gaseous SnH3(OH) (name: trihydrido(hydroxo)tin) was studied in ωB97M-V//ωB97X-D3(BJ) (remark: the ion is at best metastable), where its Sn 5p component of the MO hosting the attached electron after geometry relaxation of the anion equals 47 %, its Sn 5s component of the MO hosting the attached electron after geometry relaxation of the anion equals 16 %, its O 2p component of the MO hosting the attached electron after geometry relaxation of the anion equals 15 %, its H 1s component of the MO hosting the attached electron after geometry relaxation of the anion equals 15 %, its excess-electron orbital weight outside the occupied free-atom shells (relaxed anion) equals 5 % and its root-mean-square radius of the excess electron's orbital at the optimized anion geometry equals 2.2 Å.